Calculated properties

With r2SCAN+SOC, we obtain for the (10-10) surface of Hf2TiAl3 [P63/mmc] (4.6 Å film) an electron work function of 3.9 eV. Calculations on La5PbSiO12 [C2] with DFT (PBEsol) yield a vt (polycrystal) of 2.788 km s⁻¹ and an elastic Debye temperature θD of 376.4 K.